Q: What does PBEsol give for a (001) film of BaIr4In6 (about 10 Å thick (on the ordered crystal's own axes), with Ga for the outermost In)?
A: The mean nearest-neighbor separation is 2.598 Å, the out-of-plane distance between the outermost atoms is 8.316 Å and the nearest-neighbour separation between a substitutional atom and the host film is 2.491 Å.

Task: estimate the PBEsol result for a (100) film of ScHfCu (about 8 Å thick, with Au for the outermost Cu).
Answer: mean nearest-neighbor separation 2.759 Å, out-of-plane distance between the outermost atoms 6.149 Å and nearest-neighbour separation between a substitutional atom and the host film 2.798 Å

Task: estimate the r2SCAN result for the (10-10) surface of La3CoAl3Sn2 (P-62m) (12.8 Å film).
Answer: mean nearest-neighbor separation 2.774 Å, separation of the film's two opposite outermost atomic planes 11.26 Å and minimum atomic pair distance r$_{min}$ 2.626 Å

Q: What does PBEsol give for the (11-20) Na$_4$HgP$_2$ surface (R-3m, no. 166) (9.9 Å thick film)?
A: The mean nearest-neighbor separation is 2.631 Å, the separation of the film's two opposite outermost atomic planes is 7.353 Å and the minimum atomic pair distance r$_{min}$ is 2.381 Å.

Q: What does r2SCAN+rVV10 give for an ultrathin sheet of CoAlCl$_6$ (C2, no. 5) (3 ML)?
A: The mean nearest-neighbor separation is 2.257 Å, the out-of-plane distance between the outermost atoms is 14.07 Å and the mean interlayer d-spacing is 5.736 Å.

Task: estimate the HSE06 result for the (001) potassium permanganate surface (Pnma, no. 62) (7.4 Å thick film).
Answer: mean nearest-neighbor separation 1.779 Å, separation of the film's two opposite outermost atomic planes 6.826 Å and minimum atomic pair distance r$_{min}$ 1.560 Å

Task: estimate the r2SCAN result for the (010) surface of Sc2CoSiGe (C2/m) (3.9 Å film).
Answer: mean nearest-neighbor separation 2.410 Å, separation of the film's two opposite outermost atomic planes 2.540 Å and minimum atomic pair distance r$_{min}$ 2.238 Å

Task: estimate the HSE06 result for the (010) scandium(III) telluride surface (Immm, no. 71) (17.3 Å thick film).
Answer: mean nearest-neighbor separation 2.862 Å, separation of the film's two opposite outermost atomic planes 15.53 Å and minimum atomic pair distance r$_{min}$ 2.779 Å

Task: estimate the r2SCAN result for the (11-20) Rh$_3$NiAl$_6$ surface (P3m1, no. 156) (6.2 Å thick film).
Answer: mean nearest-neighbor separation 2.469 Å, separation of the film's two opposite outermost atomic planes 4.127 Å and minimum atomic pair distance r$_{min}$ 2.394 Å

Task: estimate the r2SCAN result for the (100) Y$_3$Rh surface (Pnma, no. 62) (10.6 Å thick film).
Answer: mean nearest-neighbor separation 2.753 Å, separation of the film's two opposite outermost atomic planes 9.785 Å and minimum atomic pair distance r$_{min}$ 2.599 Å

Q: What does HSE06 give for the (010) surface of orthorhombic BeSiN2 (Pna21) (8.6 Å film)?
A: The mean nearest-neighbor separation is 1.686 Å, the separation of the film's two opposite outermost atomic planes is 7.199 Å and the minimum atomic pair distance r$_{min}$ is 1.614 Å.

Q: What does HSE06 give for the (001) strontium peroxide surface (Immm, no. 71) (9.7 Å thick film)?
A: The mean nearest-neighbor separation is 1.813 Å, the separation of the film's two opposite outermost atomic planes is 7.309 Å and the minimum atomic pair distance r$_{min}$ is 1.470 Å.